DFT results

Zr6FeGaSn (P-6)
functional: r2SCAN
average DOS within approximately ±0.2 eV of the Fermi level: 1.063 states/eV per atom